When the (010) surface of Sr2Bi2O2S3 (C2/m) (7.9 Å film) is calculated with r2SCAN meta-GGA, the electron affinity is 2.51 eV. We ran r2SCAN meta-GGA on Ir1 La1 N1 Si1 (P4/nmm) and found that its lattice parameter along the a axis is 4.017 Å and its c is 8.221 Å. When the (11-20) facet of Bi1 K2 Rb1 (P-6m2) (slab thickness = 9.3 Å) is calculated with HISS+SOC (remark: doubtful: the gap is so narrow that the bands may be crossed or inverted), the calculated band gap Eg is 0.12 eV. We ran PET-OMat-S+D3(BJ) (machine-learned potential) on Mg2TiSiN4 (Pmn21) and found that its Hill-averaged shear modulus GH is 73.19 GPa, its Young's modulus (Voigt–Reuss–Hill average) is 190.4 GPa, its Poisson's ratio (Voigt–Reuss–Hill average) is 0.301, its longitudinal sound velocity vl (polycrystalline) is 8.850 km s⁻¹, its polycrystalline transverse sound velocity is 4.724 km s⁻¹ and its Debye characteristic temperature from elastic data is 697.5 K. When the (110) facet of Ag1 Ba1 S2 Sc1 Se1 (Cmcm) (slab thickness = 7.7 Å) is calculated with HISS, the calculated band gap Eg is 3.25 eV. We ran HSE06 hybrid DFT on ordered KNa1.5Li0.5NiO2 (C222) and found that its enthalpy of formation is -1.23 eV/atom. We ran rVV10 on Cr2 S1 Te5 Ti1 (Cm) and found that its theoretical density is 5.838 g/cm3, its mean nearest-neighbor separation is 2.602 Å, its lattice parameter along the a axis is 14.41 Å, its length of lattice vector b is 3.757 Å, its c is 9.011 Å and its β (conventional cell) is 106.5 degrees. When HfRuPdGa (I-4m2) is calculated with r2SCAN meta-GGA, the calculated band gap Eg is 0.00 eV. When Pb substituting for Sn (Pb_Sn) in Pt2 Se8 Sn1 V1 (P2/m) (1 of 4 replaced) is calculated with rVV10 (remark: doubtful: the cells may differ in a second way, such as a distortion that only some of them made, so their differences needn't come from the stated change), the density of states N(E) averaged over approximately EF ± 0.4 eV is 0.385 states/eV per atom, the electron spin polarization in an energy window around EF is 31.47 %, the total magnetic moment per cell is 3.769 μB and the largest local spin magnetic moment μ_spin is 1.089 μB. We ran HSE06 hybrid DFT on the neutral B self-interstitial (B_i) in WB4 (tungsten tetraboride) (P63/mmc) (40-atom cell, W-rich growth conditions) (remark: doubtful: it includes the strain energy of another functional's geometry) and found that its formation enthalpy is 4.20 eV. We ran r²SCAN+D3(BJ) on ordered WSe1.5Te0.5 (Pm) and found that its density of states N(E) averaged over approximately EF ± 0.2 eV is 0.125 states/eV per atom. When TiCu3 (Pmmn) is calculated with WC, the density of states N(E) averaged over approximately EF ± 0.2 eV is 0.654 states/eV per atom.